Calculated properties

[r²SCAN] low-density non-crystalline InGaZnO4 (mass density 4.75 g/cm³), O atom (bonded to 2 In and 1 Zn at 1.93 to 2.06 Å), pristine, quenched model 4 (remark: such values missed their lab check; a learned potential made the glass): quadrupole coupling C_Q of ¹⁷O = 5.65 MHz, field-gradient asymmetry η = 0.46